DFT results

the transfer of one hydrogen atom from HCOOH* to the surface, leaving COOH*, on Ru(0001) initially covered with 1.9 EtCp groups/nm² (A = 1.59 nm²) was studied in optB88-vdW//rev-vdW-DF2 (remark: the same calculation in rev-vdW-DF2 missed its lab check on clean surfaces' barriers; the clean surface's cell may differ in width), where its transition-state destabilisation relative to the clean surface, both energies referenced to the gas (positive = less stable) equals 0.11 eV. Within rev-vdW-DF2, CH2CHCHCH2(ads) on Rh(111) (A = 1.01 nm²) is found to have a work function for an areal density of 1.0 adsorbates per nm² of 4.62 eV, a mean net charge per adsorbate from Bader analysis, coverage 1.0 per nm² of -0.07 e, a work function for an areal density of 2.0 adsorbates per nm² of 4.11 eV, a mean net charge per adsorbate from Bader analysis, coverage 2.0 per nm² of -0.14 e, a work function for an areal density of 3.0 adsorbates per nm² of 4.08 eV and a mean net charge per adsorbate from Bader analysis, coverage 3.0 per nm² of -0.27 e. Within LAK ΔSCF on r2SCAN geometries, an O atom (neighbours Ga at 1.88 Å (which has 4 O), Ga at 1.98 Å (4 O), Zn at 2.03 Å (4 O); 2.73 Å from the defect) at interstitial H (charge -1; as H on metal; nearest metals Ga at 1.6 Å, Zn at 2.0 Å, Ga at 2.6 Å, Ga at 2.9 Å and Ga at 3.0 Å) in a-In–Ga–Zn–O with cation ratio In:Ga:Zn = 1:3:2 (remark: not checked against measurements; a learned potential made the glass; usually not the lowest form at this charge; without the cell's charged background, about 0.2 eV higher per unit of positive charge) is found to have an O 1s core-level binding energy shift relative to the O average in the defect-free film of -0.05 eV. SiI3CH2CHCH2(a) → SiI2CH2CHCH2(a) + I(a) on the Si-terminated (111) face of NiSi2 was studied in harmonic transition-state theory on RPBE//rev-vdW-DF2, where its log10 of the reverse reaction rate per site in s⁻¹ at unit coverages and 300 °C equals -1.7 and its log₁₀ of the surface reaction probability per collision from the gas phase at 300 °C equals -14.7. the (111) surface of L1_2 Al3Zr with one N adatom per cell (surface cell area 116 Å²) was studied in LAK + Boltzmann transport (remark: the same calculation in r2SCAN missed its lab check on pure metals; a wider cell would probably scatter more), where its degree of diffuse electron scattering, 1 - p (0 when purely specular) equals 0.589, its excess resistivity × film thickness per surface, thick-film limit equals 10.35 μΩ cm nm, its cross section for diffuse scattering per defect equals 11.5 Å² and its defect contribution to resistivity times film thickness, relative to the clean surface and normalized to 1 defect/nm² equals 2.03 μΩ cm nm. Within optB86b-vdW, R-stacked bilayer MoSe2 sliding from the AbA BcB to the AbA CaC configuration (+4% equibiaxial strain, bottom-up stacking notation, uppercase anions) (remark: not checked against measurements; sensitive to the choice of valence shells) is found to have an interlayer binding energy of 24.63 meV/Å², a sliding barrier ΔE of 20.18 meV per unit cell, an areal sliding energy barrier of 1.989 meV/Å² and a maximum interlayer shear stress of 510 MPa. Within r2SCAN+rVV10, the reaction Be (adatom) + In (top layer) → Be (top layer) + In (adatom) (an adatom's exchange into the top layer) on clean InP (110) facet (surface supercell of 1.47 nm²) is found to have a ZPE correction to the barrier of -0.02 eV and a ΔZPE of reaction of 0.00 eV. Within RPBE, complex of one Au atom on an Al site and one Al vacancy in AuAl in #11 (beta = 92°) (remark: not checked against measurements) is found to have a complex binding energy for Al vacancy and Au on Al's site (positive means attraction) of 0.07 eV. Cleavage fracture on a (110) plane decorated with Sn_Cu substitutional defects in copper in #225 (Γ_Sn = 2.77 nm⁻² (1 per 4 primitive 2D cells), cell charge q = 0, cleaved between atomic planes spaced by 1.26 Å) was studied in PBEsol on rescaled r2SCAN geometries (remark: the same calculation in r2SCAN missed its lab check), where its change in relaxed ideal work of fracture per Sn atom (energy at the new surface minus that in the bulk, negative if embrittling) equals -1.54 eV and its relative change in relaxed cleavage energy compared with the pristine crystal equals -17.9 %. Within optB88-vdW//rev-vdW-DF2, the reaction (Cp)* → CHCHCHCHCH* on Si-terminated CoSi2(111) (remark: not checked against measurements) is found to have a ΔE of reaction with adsorbates at infinite separation of -0.09 eV. The reaction I* + H* → HI(g) (recombinative desorption) at facing atoms of two dimer rows (Ge-I and Ge-H) on (001)-(2×1) surface of Ge, clean away from the reaction site (surface supercell of 2.56 nm²) was studied in rev-vdW-DF2//r2SCAN+rVV10 (remark: not checked against measurements), where its energy of reaction to the separated products equals 1.65 eV. Within HSE06, substitutional Cl at the O site in amorphous In2O3 (averaged across sites, E_F at the CBM, relative to half the Cl2 and half the O2 energies) (remark: a learned potential made the glass; not checked against measurements; some sites trap no further electrons) is found to have an energy of formation for charge state +1 of 1.28 eV.